DFT results

At the PBE level, LuTbFe4 (F-43m) shows an average DOS within approximately ±0.2 eV of the Fermi level of 0.552 states/eV per atom, a spin polarisation near the Fermi level of 2.14 % and a largest single-site spin moment (m_max) of 7.982 μ_B.

According to PBEsol, MoTi2NbN4 (P4/mmm, tetragonal) (external pressure of 8 GPa) has an average DOS within approximately ±0.2 eV of the Fermi level of 0.515 states/eV per atom.